Simulation summary

Si(111) with a single hydrogen atom chemisorbed on each first-layer silicon atom, etch step (*Si)GeH2Cl + HF(g) → *SiH + GeH2ClF(g) (HF breaking the last Ge-Si back bond), 1.15 nm² cell / r²SCAN+rVV10 (remark: its k-points omit Γ, so the gap may be too wide) / position of the slab's lowest empty electronic level after the step and loss of any gaseous product (vacuum level set to zero) -3.62 eV